Calculated properties

We ran HSE06 on Mo1 Nb1 P3 Ta1 [Cm, #8] and found that its density of states within about 0.4 eV of the Fermi level is 0.322 states/eV per atom. We ran MS0 on Ca substituting for Mg (CaMg) in Ag1 Au1 Mg2 [Fm-3m, #225] (1 in 16) and found that its density of states within about 0.4 eV of the Fermi level is 0.279 states/eV per atom. We ran optPBE-vdW on Au5 Cu1 Sn6 [P-31m, #162] and found that its density of states within about 0.4 eV of the Fermi level is 0.366 states/eV per atom. When P substituting for As (PAs) (next to 6 Os and 3 Zr) in As1 Os1 Zr1 [P31m, #157] (1 in 9) is calculated with HSE03 (remark: doubtful: the cell's symmetry or starting geometry may have kept it from a lower structure), the density of states within about 0.4 eV of the Fermi level is 0.416 states/eV per atom. We ran HISS on Cu1 Ni1 Ru1 [P3m1, #156] and found that its density of states within about 0.4 eV of the Fermi level is 0.679 states/eV per atom. We ran GGA-PBEsol on Ga1 Sc2 Se6 Y3 [Cm, #8] and found that its density of states within about 0.4 eV of the Fermi level is 0.466 states/eV per atom, its shear modulus (Hill average) is 42.00 GPa, its Young's modulus (Hill average) is 105.3 GPa, its highest zone-centre vibration of the computed cell is 236.3 cm⁻¹, its energy of mixing from YScSe2 and YGaSe2 in the R3m structure is 9.459 meV/atom and its Poisson's ratio (Hill average) is 0.254. When Pb substituting for As in Ba2As [I4/mmm] (1 in 10) is calculated with GGA-PBEsol, the density of states within about 0.4 eV of the Fermi level is 0.607 states/eV per atom. We ran BEEF-vdW on As substituting for Ge (AsGe) in ordered RuGe0.25Si0.75 [P4/mmm, #123] (1 in 4) and found that its density of states within about 0.4 eV of the Fermi level is 0.227 states/eV per atom. When Ag2 Ba3 Mg1 [P4/mmm, #123] is calculated with HSEsol, the density of states within about 0.4 eV of the Fermi level is 0.779 states/eV per atom. We ran r2SCAN+D3(BJ) on Re substituting for Cu (ReCu) in L21 TiCu2Al (1 in 16) and found that its density of states within about 0.4 eV of the Fermi level is 0.391 states/eV per atom. When a neutral Ta vacancy in Ta2Pd9Ga [P4/mmm] (24-atom cell) is calculated with GGA-PBEsol, the density of states within about 0.4 eV of the Fermi level is 0.534 states/eV per atom. We ran GGA-PBEsol on FeIrMnAl [F-43m] and found that its density of states within about 0.4 eV of the Fermi level is 0.991 states/eV per atom, its spin polarisation near the Fermi level is -12.27 %, its largest spin moment on one atom is 2.745 μB, its magnetocrystalline anisotropy (positive for an easy axis) is 0.000 meV/atom, its magnetocrystalline anisotropy per volume (positive for an easy axis) is 0.000 MJ/m³ and its orbital moment of the most magnetic element is 0.058 μB. When neutral C at an interstitial site (C_i) in Sb1 Se3 Te4 Y8 [R-3m, #166] (32-atom cell) is calculated with HSE06, the density of states within about 0.4 eV of the Fermi level is 0.311 states/eV per atom. We ran HSE06 on a neutral N interstitial in BaMg4In8 [C2/m] (26-atom cell) and found that its density of states within about 0.4 eV of the Fermi level is 0.328 states/eV per atom. We ran GFN1-xTB (tight binding) on N substituting for C (NC) (site 7 of 8) in C8 Si7 Ta1 [R3m, #160] (12.5% N) and found that its density of states within about 0.4 eV of the Fermi level is 0.155 states/eV per atom. When Mo5 Nb2 Ta1 [Fmmm, #69] is calculated with GGA-PBEsol, the density of states within about 0.4 eV of the Fermi level is 0.585 states/eV per atom.